Mo at the symmetric (11-24)[1-100] tilt GB in Ru (hcp), solute coverage of 1.55 nm⁻²
functional: PBEsol
remark: the same calculation in r2SCAN missed its lab check
segregation energy at the most favorable segregation site, referenced to the lowest-energy bulk Ru site (negative means segregation is favorable): -0.17 eV